Computed values

With PBEsol, we obtain for Mn$_{\mathrm{Ir}}$ in IrNi$_2$Zn$_4$ (I4/mmm) (1 out of 4) an electronic density of states near the Fermi level (within about 0.4 eV) of 0.444 states/eV per atom, a spin polarization P close to the Fermi level of -19.47 %, a total spin magnetic moment of the cell of 2.756 Bohr magnetons and a maximum local spin moment of 2.624 Bohr magnetons. With r2SCAN, we obtain for InNiSn (F-43m) an electronic density of states near the Fermi level (within about 0.4 eV) of 0.357 states/eV per atom. Calculations on Sc$_4$S$_3$ (Cmmm) with optB88-vdW yield an electronic density of states near the Fermi level (within about 0.4 eV) of 0.570 states/eV per atom. With r2SCAN, we obtain for Ni$_{\mathrm{Pt}}$ in ZrPtIn (F-43m) (1 out of 8) (remark: doubtful: the average over energy may be far from the value at the Fermi level itself, and can even change the other way) an electronic density of states near the Fermi level (within about 0.4 eV) of 1.170 states/eV per atom.